the reaction NCCN* → 2 CN* on Ru(0001); harmonic transition-state theory on optB88-vdW//rev-vdW-DF2 (remark: the same calculation in rev-vdW-DF2 missed its lab check on barriers); log10 of the rate constant of the forward reaction in s⁻¹ at 200 °C 7.4; log10 of the rate constant of the forward reaction in s⁻¹ at 300 °C 8.3; log10 of the rate constant of the forward reaction in s⁻¹ at 400 °C 9.0; log10 of the reverse reaction rate per site in s⁻¹ at unit coverages and 300 °C -1.6
reaction C2H5* + O* → CH3CH* + OH* on the Mo(110) surface; harmonic transition-state theory on optB88-vdW//rev-vdW-DF2 (remark: the same calculation in rev-vdW-DF2 missed its lab check on barriers); log10 of the forward rate constant in s⁻¹ at 200 °C, per site at unit coverages -0.7; log10 of the forward rate constant in s⁻¹ at 300 °C, per site at unit coverages 1.7; log10 of the forward rate constant in s⁻¹ at 400 °C, per site at unit coverages 3.4; log10 of the reverse reaction rate per site in s⁻¹ at unit coverages and 300 °C 8.2